Calculated properties

formula; case; functional; remark; lowest-energy charge state with the Fermi level at the Si0.75Ge0.25 valence band edge [e]; stable charge q at the Si0.75Ge0.25 conduction-band edge Fermi level position [e]
C on Si's site with added H near the interface of SiO2 on Si0.75Ge0.25(001) strained to Si; 3.5 angstroms inside the Si0.75Ge0.25 from interface 1; HSE; "one site in one model; shallow levels aren't counted"; 0.00; -1